Relaxed structures from a DFT study of interstitial V at the 90° Shockley partial in Si (Fd-3m)

They can include metastable forms and reference structures, such as a clean host or a free molecule. Learned potentials proposed many of the starting structures, and made any amorphous part.

The defect in the dipole's cell (Si576V, charge -1, net moment 4 μB), relaxed in r2SCAN:
577
Lattice="18.8602 -18.9094 0.0129 21.0645 18.9094 -0.0214 0 0 15.3992" pbc="T T T"
Si 19.639 -16.15 0.018
Si 21.828 -15.35 0.019
Si 21.738 -12.993 0.013
Si 17.302 -12.199 0.013
Si 23.923 -12.164 0.012
Si 10.548 -9.864 0.024
Si 17.262 -9.835 0.012
Si 23.895 -9.822 0.009
Si 19.486 -9.053 0.011
Si 19.514 -6.693 0.012
Si 26.119 -6.702 0.001
Si 8.261 -5.882 0.009
Si 15.068 -5.895 0.006
Si 21.739 -5.904 0.009
Si 28.332 -5.936 0.024
Si 28.372 -3.591 0.032
Si 15.168 -3.532 0.005
Si 21.842 -3.546 0.01
Si 3.677 -2.757 0.02
Si 17.439 -2.756 0.005
Si 24.074 -2.755 0.002
Si 17.745 -0.409 0.014
Si 1.078 0.396 0.03
Si 19.98 0.398 -0.004
Si 20.271 2.746 0.007
Si 34.009 2.717 0.012
Si 7.342 2.789 0.001
Si 13.752 2.891 0.017
Si 29.337 3.417 0.045
Si 22.519 3.544 0.007
Si 15.962 3.601 0.008
Si 36.222 3.551 0.005
Si 16.021 5.937 0.01
Si 22.627 5.902 0.006
Si 18.232 6.708 0.005
Si 24.87 6.679 0.011
Si 31.61 6.651 0.002
Si 24.897 9.046 0.004
Si 11.643 9.059 -0.008
Si 18.25 9.055 0.006
Si 13.849 9.823 0.026
Si 20.458 9.849 0
Si 27.131 9.829 0.015
Si 20.42 12.205 -0.002
Si 27.105 12.205 0.001
Si 16.016 12.941 -0.009
Si 22.629 12.995 -0.004
Si 22.533 15.354 -0.007
Si 18.096 16.135 -0.009
Si 3.345 -0.398 0.081
Si 7.631 0.426 0.071
Si 13.822 12.156 0.059
Si 30.586 -2.86 0.158
Si 13.355 0.608 0.263
Si 31.121 -0.614 0.663
Si 11.141 0.614 1.254
Si 33.323 -0.599 1.667
Si 11.722 -3.426 1.806
Si 10.584 2.865 1.759
Si 16.321 -16.145 1.942
Si 18.522 -15.346 1.944
Si 18.423 -12.99 1.939
Si 25.025 -12.961 1.923
Si 13.965 -12.212 1.936
Si 20.63 -12.2 1.937
Si 13.907 -9.831 1.929
Si 20.593 -9.845 1.934
Si 27.185 -9.822 1.908
Si 29.403 -9.098 1.927
Si 9.431 -9.036 1.943
Si 16.144 -9.047 1.94
Si 22.8 -9.047 1.935
Si 29.395 -6.778 1.935
Si 16.171 -6.677 1.941
Si 22.823 -6.698 1.933
Si 9.437 -6.635 1.93
Si 18.413 -5.902 1.938
Si 25.037 -5.919 1.927
Si 11.687 -5.824 1.869
Si 25.119 -3.57 1.929
Si 4.833 -3.535 1.949
Si 18.517 -3.542 1.941
Si 33.737 -2.891 1.93
Si 14.057 -2.703 1.909
Si 20.763 -2.75 1.931
Si 27.57 -0.454 1.89
Si 21.048 -0.401 1.914
Si 23.314 0.39 1.865
Si 37.703 0.403 1.916
Si 23.628 2.737 1.92
Si 4.076 2.76 1.934
Si 16.978 2.752 1.937
Si 32.735 3.402 1.926
Si 19.204 3.544 1.934
Si 25.917 3.488 1.917
Si 6.228 3.606 1.905
Si 12.719 3.726 1.922
Si 19.305 5.899 1.93
Si 26 5.859 1.923
Si 32.842 5.854 1.918
Si 12.739 6.034 1.931
Si 14.955 6.736 1.935
Si 21.529 6.697 1.929
Si 8.343 6.765 1.862
Si 28.276 9.024 1.936
Si 14.955 9.063 1.946
Si 21.559 9.057 1.927
Si 17.154 9.846 1.93
Si 23.784 9.846 1.926
Si 17.114 12.189 1.928
Si 23.756 12.211 1.924
Si 19.306 12.989 1.923
Si 25.98 13.009 1.926
Si 19.205 15.34 1.916
Si 21.392 16.143 1.916
Si 21.075 18.502 1.926
Si 31.588 -6.012 2.022
Si 27.334 -2.806 1.959
Si 7.058 -2.707 1.956
Si 14.538 -0.377 2.009
Si 4.478 0.413 2.001
Si 16.754 0.399 1.962
Si 30.425 2.496 2.01
V 30.479 4.991 1.98
Si 28.249 6.631 1.961
Si 31.565 -3.688 2.092
Si 6.792 -0.34 2.107
Si 29.767 0.268 2.346
Si 11.241 -0.344 3.462
Si 34.242 0.342 3.679
Si 9.472 3.68 3.695
Si 26.086 -9.073 3.84
Si 12.776 -9.027 3.847
Si 12.794 -6.63 3.825
Si 24.061 -2.763 3.85
Si 10.661 -2.65 3.753
Si 24.284 -0.411 3.826
Si 36.556 -0.415 3.786
Si 1.099 0.404 3.846
Si 26.496 0.368 3.784
Si 33.975 2.712 3.826
Si 13.694 2.78 3.828
Si 22.531 3.539 3.846
Si 36.204 3.533 3.834
Si 22.637 5.902 3.848
Si 9.452 6.005 3.764
Si 24.882 6.683 3.842
Si 24.914 9.058 3.845
Si 20.412 12.194 3.848
Si 27.149 12.251 3.845
Si 22.619 12.985 3.846
Si 22.516 15.342 3.841
Si 18.1 16.147 3.839
Si 19.645 -16.147 3.869
Si 21.832 -15.344 3.87
Si 15.075 -13.01 3.869
Si 21.734 -12.994 3.863
Si 17.296 -12.212 3.865
Si 23.926 -12.197 3.858
Si 10.549 -9.87 3.855
Si 23.886 -9.854 3.856
Si 17.262 -9.848 3.86
Si 19.485 -9.062 3.859
Si 19.515 -6.703 3.857
Si 26.084 -6.746 3.852
Si 28.3 -6.046 3.857
Si 15.053 -5.869 3.864
Si 21.737 -5.908 3.857
Si 8.323 -5.804 3.864
Si 28.316 -3.739 3.867
Si 21.837 -3.554 3.853
Si 34.809 -3.611 3.879
Si 15.128 -3.494 3.87
Si 8.312 -3.389 3.854
Si 3.653 -2.767 3.864
Si 17.418 -2.744 3.867
Si 3.332 -0.406 3.87
Si 17.729 -0.397 3.922
Si 13.438 0.422 3.9
Si 19.997 0.395 3.873
Si 20.283 2.745 3.855
Si 26.995 2.695 3.869
Si 7.298 2.891 3.857
Si 15.912 3.55 3.857
Si 16 5.903 3.859
Si 31.614 6.645 3.859
Si 18.215 6.686 3.853
Si 11.645 6.77 3.852
Si 18.24 9.037 3.851
Si 11.638 9.09 3.859
Si 13.856 9.813 3.879
Si 20.448 9.838 3.852
Si 27.153 9.858 3.851
Si 13.837 12.136 3.911
Si 16.015 12.955 3.862
Si 30.453 -2.883 4.032
Si 29.326 3.408 3.968
Si 29.316 5.841 4.004
Si 7.706 0.601 4.123
Si 29.886 -0.64 4.562
Si 9.911 0.605 5.123
Si 27.672 -0.621 5.533
Si 10.451 2.849 5.627
Si 11.712 -3.435 5.739
Si 33.407 -0.433 5.713
Si 37.69 0.396 5.705
Si 8.358 6.745 5.715
Si 21.097 18.51 5.743
Si 16.295 -16.154 5.786
Si 18.504 -15.358 5.793
Si 18.415 -12.999 5.793
Si 25.024 -12.947 5.797
Si 13.935 -12.207 5.783
Si 20.623 -12.21 5.79
Si 20.584 -9.854 5.787
Si 13.911 -9.832 5.77
Si 27.192 -9.832 5.761
Si 16.146 -9.05 5.782
Si 22.792 -9.062 5.781
Si 29.398 -9.069 5.795
Si 9.434 -9.048 5.787
Si 16.176 -6.684 5.778
Si 22.808 -6.717 5.783
Si 29.392 -6.747 5.804
Si 9.437 -6.647 5.785
Si 31.598 -6.007 5.846
Si 18.418 -5.909 5.781
Si 25.018 -5.947 5.777
Si 11.681 -5.831 5.763
Si 4.817 -3.552 5.779
Si 18.526 -3.551 5.78
Si 25.074 -3.612 5.78
Si 27.282 -2.903 5.772
Si 20.772 -2.754 5.78
Si 33.697 -2.796 5.784
Si 7.027 -2.71 5.77
Si 14.019 -2.696 5.818
Si 21.062 -0.407 5.792
Si 4.318 0.407 5.822
Si 16.595 0.405 5.845
Si 23.296 0.401 5.773
Si 16.965 2.746 5.785
Si 23.609 2.748 5.779
Si 4.08 2.771 5.783
Si 19.2 3.538 5.776
Si 25.881 3.523 5.776
Si 32.851 3.506 5.785
Si 6.237 3.628 5.8
Si 12.665 3.58 5.754
Si 12.707 5.925 5.762
Si 19.303 5.896 5.777
Si 25.959 5.887 5.785
Si 32.779 5.876 5.773
Si 14.92 6.692 5.784
Si 21.53 6.688 5.773
Si 14.938 9.032 5.8
Si 21.558 9.048 5.774
Si 28.26 9.065 5.79
Si 17.145 9.815 5.777
Si 23.783 9.834 5.771
Si 17.117 12.157 5.773
Si 23.751 12.199 5.768
Si 19.302 12.987 5.772
Si 25.972 12.993 5.768
Si 19.209 15.345 5.766
Si 21.398 16.147 5.767
Si 31.573 -3.686 5.902
Si 6.527 -0.375 5.883
Si 14.273 -0.337 5.946
Si 30.631 2.676 5.877
Si 28.197 6.684 5.86
Si 31.224 0.368 6.179
Si 9.816 -0.374 7.31
Si 26.761 0.33 7.545
Si 10.41 -2.682 7.596
Si 24.442 -0.413 7.642
Si 34.508 0.37 7.603
Si 9.469 3.673 7.587
Si 9.445 5.995 7.641
Si 19.638 -16.15 7.718
Si 21.828 -15.35 7.719
Si 15.067 -12.997 7.714
Si 21.739 -12.992 7.715
Si 17.289 -12.204 7.717
Si 23.924 -12.163 7.713
Si 10.548 -9.865 7.716
Si 17.258 -9.839 7.713
Si 23.896 -9.822 7.709
Si 12.782 -9.052 7.697
Si 19.483 -9.054 7.712
Si 26.104 -9.04 7.686
Si 12.813 -6.668 7.674
Si 19.512 -6.695 7.712
Si 26.121 -6.701 7.702
Si 8.261 -5.883 7.709
Si 15.066 -5.898 7.705
Si 21.738 -5.904 7.709
Si 28.334 -5.934 7.724
Si 28.374 -3.589 7.732
Si 34.801 -3.634 7.686
Si 8.186 -3.51 7.697
Si 15.167 -3.533 7.704
Si 21.842 -3.546 7.709
Si 3.677 -2.757 7.718
Si 17.438 -2.758 7.705
Si 24.074 -2.755 7.702
Si 17.743 -0.41 7.713
Si 36.718 -0.41 7.663
Si 1.078 0.396 7.73
Si 19.978 0.397 7.695
Si 20.27 2.745 7.706
Si 27.021 2.69 7.667
Si 34.009 2.706 7.713
Si 7.342 2.789 7.701
Si 13.752 2.89 7.716
Si 29.326 3.427 7.739
Si 22.518 3.543 7.704
Si 36.219 3.548 7.704
Si 15.963 3.6 7.707
Si 29.365 5.824 7.733
Si 16.021 5.936 7.709
Si 22.617 5.901 7.706
Si 31.607 6.645 7.698
Si 11.65 6.736 7.683
Si 18.231 6.708 7.703
Si 24.857 6.68 7.712
Si 24.894 9.047 7.703
Si 11.644 9.059 7.692
Si 18.25 9.054 7.705
Si 13.85 9.821 7.726
Si 20.457 9.848 7.698
Si 27.126 9.836 7.717
Si 20.42 12.204 7.696
Si 27.103 12.21 7.701
Si 16.017 12.94 7.69
Si 22.629 12.995 7.694
Si 22.533 15.354 7.692
Si 18.098 16.134 7.69
Si 3.345 -0.398 7.78
Si 7.631 0.426 7.771
Si 13.824 12.154 7.76
Si 30.588 -2.857 7.859
Si 13.355 0.608 7.962
Si 31.128 -0.612 8.364
Si 11.141 0.614 8.954
Si 33.332 -0.606 9.364
Si 11.721 -3.426 9.505
Si 10.584 2.865 9.459
Si 16.319 -16.146 9.642
Si 18.521 -15.346 9.644
Si 18.42 -12.989 9.639
Si 25.026 -12.962 9.623
Si 13.892 -12.255 9.638
Si 20.628 -12.199 9.637
Si 13.89 -9.863 9.63
Si 20.593 -9.844 9.633
Si 27.186 -9.822 9.607
Si 16.128 -9.064 9.639
Si 29.404 -9.098 9.627
Si 9.43 -9.04 9.642
Si 22.802 -9.044 9.635
Si 29.396 -6.778 9.634
Si 16.162 -6.688 9.641
Si 22.827 -6.694 9.633
Si 9.435 -6.637 9.629
Si 18.407 -5.909 9.638
Si 25.042 -5.911 9.627
Si 11.685 -5.825 9.569
Si 25.129 -3.558 9.629
Si 4.831 -3.531 9.648
Si 18.513 -3.546 9.641
Si 33.74 -2.897 9.63
Si 20.761 -2.753 9.631
Si 14.056 -2.703 9.608
Si 21.045 -0.402 9.614
Si 27.601 -0.43 9.588
Si 23.312 0.39 9.566
Si 37.702 0.402 9.616
Si 23.624 2.738 9.619
Si 4.076 2.759 9.634
Si 16.977 2.752 9.637
Si 32.725 3.386 9.629
Si 19.203 3.543 9.634
Si 25.914 3.49 9.616
Si 6.228 3.605 9.605
Si 12.719 3.726 9.621
Si 32.717 5.802 9.622
Si 19.3 5.899 9.63
Si 25.988 5.866 9.622
Si 12.74 6.034 9.631
Si 14.955 6.735 9.635
Si 21.522 6.697 9.629
Si 8.344 6.765 9.562
Si 28.267 9.031 9.636
Si 14.955 9.062 9.647
Si 21.556 9.057 9.627
Si 17.154 9.846 9.63
Si 23.781 9.847 9.625
Si 17.115 12.189 9.628
Si 23.754 12.212 9.623
Si 19.307 12.988 9.623
Si 25.977 13.014 9.625
Si 19.205 15.339 9.616
Si 21.392 16.143 9.616
Si 21.075 18.502 9.626
Si 31.589 -6.013 9.722
Si 27.346 -2.787 9.659
Si 7.057 -2.706 9.656
Si 14.536 -0.377 9.709
Si 4.478 0.412 9.7
Si 16.753 0.398 9.662
Si 30.376 2.645 9.728
Si 28.247 6.632 9.66
Si 31.566 -3.689 9.792
Si 6.792 -0.34 9.806
Si 29.798 0.338 10.023
Si 11.24 -0.343 11.162
Si 34.242 0.335 11.383
Si 9.472 3.68 11.394
Si 26.087 -9.071 11.539
Si 12.774 -9.03 11.546
Si 12.791 -6.632 11.524
Si 24.064 -2.76 11.549
Si 10.661 -2.649 11.453
Si 24.288 -0.407 11.526
Si 36.557 -0.417 11.487
Si 1.098 0.404 11.547
Si 26.504 0.37 11.48
Si 33.98 2.703 11.527
Si 13.694 2.78 11.528
Si 22.53 3.539 11.547
Si 36.204 3.531 11.536
Si 22.629 5.903 11.547
Si 9.453 6.005 11.464
Si 24.872 6.685 11.541
Si 24.911 9.061 11.545
Si 27.147 9.869 11.548
Si 20.411 12.194 11.549
Si 27.145 12.258 11.544
Si 22.619 12.986 11.547
Si 22.515 15.342 11.541
Si 18.101 16.146 11.539
Si 19.645 -16.147 11.569
Si 21.832 -15.344 11.569
Si 15.059 -13.012 11.559
Si 21.735 -12.994 11.561
Si 17.283 -12.215 11.561
Si 23.927 -12.196 11.556
Si 10.547 -9.869 11.562
Si 17.258 -9.851 11.559
Si 23.888 -9.853 11.555
Si 19.483 -9.063 11.558
Si 19.514 -6.703 11.557
Si 26.087 -6.744 11.551
Si 28.302 -6.042 11.555
Si 15.051 -5.871 11.564
Si 21.737 -5.906 11.556
Si 8.323 -5.803 11.563
Si 28.321 -3.734 11.565
Si 21.839 -3.552 11.553
Si 34.809 -3.612 11.581
Si 15.126 -3.496 11.57
Si 8.312 -3.388 11.554
Si 3.652 -2.766 11.564
Si 17.417 -2.745 11.567
Si 3.331 -0.406 11.57
Si 17.727 -0.397 11.622
Si 13.437 0.422 11.6
Si 19.996 0.394 11.574
Si 20.281 2.745 11.556
Si 26.985 2.697 11.577
Si 7.298 2.891 11.556
Si 15.912 3.55 11.558
Si 29.36 5.82 11.603
Si 15.998 5.902 11.56
Si 31.606 6.638 11.557
Si 18.213 6.686 11.554
Si 11.646 6.769 11.552
Si 18.239 9.037 11.552
Si 11.638 9.089 11.559
Si 13.857 9.813 11.578
Si 20.447 9.838 11.553
Si 13.837 12.136 11.611
Si 16.015 12.955 11.563
Si 30.456 -2.872 11.726
Si 29.317 3.423 11.678
Si 7.706 0.601 11.823
Si 29.899 -0.62 12.231
Si 9.911 0.605 12.823
Si 27.686 -0.615 13.226
Si 10.45 2.849 13.327
Si 11.712 -3.434 13.438
Si 33.404 -0.432 13.419
Si 37.688 0.395 13.407
Si 8.358 6.745 13.414
Si 21.096 18.51 13.444
Si 16.295 -16.154 13.486
Si 18.505 -15.358 13.492
Si 18.416 -12.998 13.486
Si 25.024 -12.947 13.495
Si 13.933 -12.207 13.484
Si 20.624 -12.209 13.486
Si 20.585 -9.853 13.485
Si 13.911 -9.831 13.47
Si 27.192 -9.831 13.46
Si 22.792 -9.061 13.479
Si 29.398 -9.068 13.494
Si 9.433 -9.046 13.49
Si 16.145 -9.05 13.481
Si 16.176 -6.683 13.478
Si 22.81 -6.715 13.482
Si 29.392 -6.746 13.503
Si 9.436 -6.646 13.485
Si 31.597 -6.004 13.544
Si 18.418 -5.908 13.481
Si 25.021 -5.944 13.476
Si 11.681 -5.83 13.462
Si 4.817 -3.551 13.48
Si 18.526 -3.551 13.48
Si 25.078 -3.608 13.479
Si 27.288 -2.897 13.469
Si 20.773 -2.753 13.48
Si 33.696 -2.795 13.486
Si 7.027 -2.709 13.47
Si 14.019 -2.696 13.518
Si 21.064 -0.405 13.492
Si 4.318 0.407 13.521
Si 16.595 0.405 13.546
Si 23.298 0.402 13.475
Si 16.965 2.746 13.485
Si 23.609 2.749 13.483
Si 4.079 2.771 13.482
Si 19.199 3.538 13.478
Si 25.881 3.524 13.485
Si 32.851 3.506 13.484
Si 6.237 3.628 13.5
Si 12.665 3.58 13.454
Si 12.707 5.925 13.463
Si 19.303 5.896 13.478
Si 25.962 5.889 13.477
Si 32.777 5.876 13.48
Si 14.92 6.692 13.485
Si 21.53 6.688 13.476
Si 28.203 6.69 13.461
Si 14.938 9.032 13.5
Si 21.558 9.048 13.474
Si 28.259 9.069 13.48
Si 17.145 9.815 13.478
Si 23.783 9.834 13.473
Si 17.117 12.157 13.474
Si 23.751 12.199 13.468
Si 19.302 12.988 13.472
Si 25.972 12.994 13.47
Si 19.209 15.345 13.467
Si 21.398 16.146 13.467
Si 31.57 -3.682 13.598
Si 6.527 -0.375 13.583
Si 14.273 -0.336 13.646
Si 30.631 2.678 13.586
Si 31.218 0.367 13.877
Si 9.817 -0.373 15.01
Si 26.766 0.33 15.241
Si 10.411 -2.681 15.296
Si 24.447 -0.415 15.342
Si 34.504 0.376 15.307
Si 9.468 3.673 15.287
Si 29.321 5.854 15.335
Si 9.444 5.996 15.341
Si 15.084 -12.995 15.401
Si 12.783 -9.049 15.396
Si 26.103 -9.041 15.385
Si 12.814 -6.666 15.374
Si 34.799 -3.633 15.387
Si 8.187 -3.509 15.397
Si 36.714 -0.409 15.365
Si 27.031 2.691 15.376
Si 11.649 6.737 15.383
